Al4In2N5P (space group P3m1) / rev-vdW-DF2 / volume per atom 13.7 A^3/atom
ZrS2 (space group P21/c) / PBE+D3(BJ) / length of lattice vector a 6.012 Å / b 6.401 Å / cell parameter along the c axis 6.221 Å / ρ 4.360 g/cm3 / average nearest-neighbour interatomic distance 2.538 Å / angle β between the conventional lattice vectors a and c 98.71 deg; vs experiment: ZrS2 (hexagonal, P-3m1): density = 3.82 g/cm³ (298 K)
lithium niobate-type ZnGeO3, +2% (0001) biaxial strain, out-of-plane dimension fixed / PBEsol / average nearest-neighbour interatomic distance 1.925 Å / minimum first-shell distance around O 1.903 Å / longest O–X distance (X = first-shell neighbor) 2.014 Å
Heusler InCu2Y / r²SCAN (remark: doubtful: it includes the strain energy of another functional's geometry) / E_form -0.37 eV atom⁻¹